First-principles data

r2SCAN with HSE06 band edges run on Al2BaO7Sb2 (space group R32), silicon at the aluminum position finished: unpaired-spin count for q = +1 = 0.00, unpaired-spin count for q = 0 = 1, unpaired-spin count for q = -1 = 0.00
r2SCAN with HSE06 band edges run on ordered Ga1.5Al0.5O3 (space group R-3), missing gallium atom, 6c lattice site at (0, 0, 0.32) in reduced coordinates finished: unpaired-spin count for q = -2 = 1, unpaired-spin count for q = -3 = 0.00
r2SCAN with HSE06 band edges run on yavapaiite-type BaGe(PO4)2 (space group C2/m), interstitial O (remark: further charges may be stable) finished: unpaired-spin count for q = +1 = 1, unpaired-spin count for q = 0 = 0.00, unpaired-spin count for q = -2 = 0.00
r2SCAN with HSE06 band edges run on MoO3 (space group Pna21), F on O's site, site 4a at 0.2 0.29 0.46 (remark: further charges may be stable) finished: unpaired-spin count for q = +1 = 0.00, unpaired-spin count for q = 0 = 1
r2SCAN with HSE06 band edges run on high-temperature monoclinic bismuth phosphate, missing bismuth atom finished: unpaired-spin count for q = +1 = 2, unpaired-spin count for q = -2 = 1, unpaired-spin count for q = -3 = 0.00
r2SCAN with HSE06 band edges run on N3VZn2 (space group Cmc21), missing vanadium atom finished: unpaired-spin count for q = +3 = 0.00, unpaired-spin count for q = +1 = 0.00, unpaired-spin count for q = 0 = 1, unpaired-spin count for q = -1 = 0.00, unpaired-spin count for q = -3 = 0.00
r2SCAN with HSE06 band edges run on CaO7P2Pd (space group Imma), yttrium at the calcium position finished: unpaired-spin count for q = +1 = 0.00, unpaired-spin count for q = 0 = 1
r2SCAN with HSE06 band edges run on Li2GeO3 (lithium metagermanate) (space group Cmc21), aluminum at the germanium position finished: unpaired-spin count for q = +1 = 0.00, unpaired-spin count for q = 0 = 1, unpaired-spin count for q = -1 = 0.00
r2SCAN with HSE06 band edges run on Rb2In2(Te4O10)(TeO3)2 (space group P-1), O vacancy, site 2i at 0.27 0.89 0.15 (remark: further charges may be stable) finished: unpaired-spin count for q = +2 = 0.00, unpaired-spin count for q = +1 = 1, unpaired-spin count for q = 0 = 0.00
r2SCAN with HSE06 band edges run on Na4CdU3N8 (space group R-3m), Mg on Na's site, site 3a at 0 0 0 (remark: further charges may be stable) finished: unpaired-spin count for q = +1 = 0.00, unpaired-spin count for q = 0 = 1
r2SCAN with HSE06 band edges run on 3C-silicon carbide, ruthenium interstitial (remark: further charges may be stable) finished: unpaired-spin count for q = +2 = 0.00, unpaired-spin count for q = +1 = 1
r2SCAN with HSE06 band edges run on orthorhombic dicalcium silicide, nitrogen at the silicon position finished: unpaired-spin count for q = +1 = 0.00, unpaired-spin count for q = 0 = 1